Computed values

Compound & Space group & Case & Method & Remark & Substitutional energy [eV] \\
\hline
löllingite-type ruthenium diarsenide & - & Ir at the Ru position (Ir$_{\mathrm{Ru}}$), 1 of 8 replaced & PBE & doubtful: it includes the strain energy of another functional's geometry & 0.16 \\
ThCu2Si2 & I4/mmm & La substituting for Th, 1 in 5 & PBEsol & - & -0.13 \\
BaTiO3 & Amm2 & F substituting for O (next to 2 Ti), 1 in 18 & PBE & - & -0.33 \\
TaSiC2 & P63mc & Bi substituting for Si, 1 in 8 & PET-MAD-S 1.6 (machine-learned potential) & - & 4.28 \\
SiSn & No. 166 & Ga at the Si position (Ga$_{\mathrm{Si}}$), 1 of 14 replaced & PET-OMAD-S (machine-learned potential) & - & -0.60 \\
TiMoS$_{2}$Se$_{2}$ & No. 156 & F at the S position (F$_{\mathrm{S}}$) (next to 3 Mo), 1 of 8 replaced & LDA & doubtful: it includes the strain energy of another functional's geometry & -0.46 \\
intermetallic Ca$_{2}$Au$_{2}$Pb & No. 127 & In at the Pb position (In$_{\mathrm{Pb}}$), 1 of 6 replaced & MACE-MPA-0 (machine-learned potential) & - & -0.08 \\
Sn$_{2}$S$_{3}$Se & No. 46 & Ga at the Sn position (Ga$_{\mathrm{Sn}}$) (next to 4 S and 2 Se), 1 of 8 replaced & PBE & - & 0.66 \\
ScIn$_{2}$AlN$_{4}$ (scandium indium aluminum nitride) & No. 111 & Hg at the Al position (Hg$_{\mathrm{Al}}$), 1 of 4 replaced & PET-OMat-S+D3(BJ) (machine-learned potential) & - & 5.50 \\
ZrTi3Si8 & Amm2 & Ge substituting for Si (next to 4 Si and 4 Ti), 1 in 24 & PBEsol & - & 0.31 \\
sodium tungstate (Na$_{2}$WO$_{4}$) & No. 227 & vanadium at the W position, 1 of 4 replaced & vdW-DF & doubtful: it includes the strain energy of another functional's geometry & 1.78 \\
CdHg2SeTe2 & P3m1 & Sb substituting for Se, 1 in 4 & PBEsol & - & 0.95 \\